Within LDA, Cd2HgS2Se(11-20) surface (No. 156) (film thickness 6.4 Å) is found to have an E_vac − E_VBM of 5.9 eV.
Within SevenNet-0 (machine-learned potential), Mo6W(11-20) surface (No. 148) (film thickness 11.7 Å) is found to have a surface energy of 2.7 J m⁻².
AlInN2(110) surface (No. 122) (film thickness 10.0 Å) was studied in r2SCAN (remark: doubtful: it includes the strain energy of another functional's geometry), where its surface energy equals 2.0 J m⁻².
Within PBEsol, CoNiSi2(010) surface (No. 26) (film thickness 11.5 Å) is found to have a DOS near EF (about ±0.2 eV) of 0.501 states/eV per atom.